dangling bond on a Si atom with two Si-Ge bonds and one Si-O bond near the interface of a HfO₂/SiO₂ gate stack on Si₀.₇₅Ge₀.₂₅(001) pseudomorphically strained to Si, 0.4 Å into the Si0.75Ge0.25 from interface 4, the lower (001) face of Si0.75Ge0.25 against SiO2, total charge 0, reaction: Si-H → bare Si + H on a nearby anion; HSE06 hybrid DFT (remark: one path at one site in one model; this method missed its lab check); barrier for the forward reaction: 2.60 eV
a regular Zn-O bond near the interface of amorphous SiO2 on amorphous InGaZnO4 (model 2), 0.1 Å into the amorphous SiO2 from interface 1, total charge 0, reaction: Zn-O + H2O → Zn-OH + H-O; RPBE (remark: one path at one site in one model; the start is hardly a minimum; no saddle lies above both ends; not checked against measurements); barrier for the forward reaction: 0.00 eV
an O vacancy near the interface of amorphous Al2O3 on amorphous InGaZnO4, 5.1 Å into the amorphous Al2O3 from interface 2, total charge 0, reaction: the O vacancy + H2 → 2 H on its cations; r²SCAN+rVV10 (remark: one path at one site in one model; not checked against measurements); barrier for the forward reaction: 0.57 eV; ETS − EFS: 1.64 eV; energy difference between final and initial states, E_f − Ei: -1.07 eV
normal Si–Si bond in the vicinity of the Si₀.₅Ge₀.₅(001)/SiO₂ interface (Si₀.₅Ge₀.₅ at the in-plane lattice constant of Si), 1.6 Å into the Si0.5Ge0.5 from interface 1, total charge 0, reaction: among the atoms of Si-Si + H2O, a step that breaks Si-Si and O-H and forms Si-O, Si-H and Si-O; r²SCAN+rVV10 (remark: one path at one site in one model; a more direct path may be much lower; not checked against measurements); barrier for the forward reaction: 2.42 eV; ETS − EFS: 2.15 eV
N-Si2 dangling bond near the polar Al₀.₂₅Ga₀.₇₅N/Si₃N₄ interfaces, 1.8 Å into the amorphous Si3N4 from interface 2, the N face, (000-1), of Al0.25Ga0.75N against Si3N4, total charge 0, reaction: among the atoms of N• + H2, a step that breaks N-H and N-H and forms N-Si, N-H and Si-H; RPBE (remark: one path at one site in one model; a more direct path may be much lower; not checked against measurements); barrier for the forward reaction: 1.95 eV
V_O defect in the interface region of a-HfO₂ on a-InGa₃Zn₂O₈, 1.7 Å into the amorphous InGa3Zn2O8 from interface 2, total charge +2, reaction: H in the O vacancy + H on a nearby anion → the vacancy + H2; r2SCAN meta-GGA (remark: one path at one site in one model; not checked against measurements); barrier for the forward reaction: 0.70 eV; ETS − EFS: 0.36 eV; energy difference between final and initial states, E_f − Ei: 0.34 eV
V_O near the interfaces of SiO₂ on polar-terminated GaN, 0.7 Å into the amorphous SiO2 from interface 1, the Ga face, (0001), of GaN against SiO2, total charge 0, reaction: the O vacancy + H2 → 2 H on its cations; r²SCAN+rVV10 (remark: one path at one site in one model; not checked against measurements); barrier for the forward reaction: 0.34 eV; ETS − EFS: 1.66 eV; energy difference between final and initial states, E_f − Ei: -1.32 eV
N dangling bond (backed by three Ga) near the interface of Al₂O₃ on GaN(0001), 1.0 Å into the GaN from interface 2, the N face, (000-1), of GaN against Al2O3, total charge +1, reaction: among the atoms of N-H + H on an anion, a step that breaks N-H, O-H, Al-O, Al-O and Al-O and forms N-H, O-Al and O-H; r2SCAN meta-GGA (remark: one path at one site in one model; a more direct path may be much lower; more than one step, with one saddle converged; the reactants have a lower arrangement; not checked against measurements); barrier for the forward reaction: 0.79 eV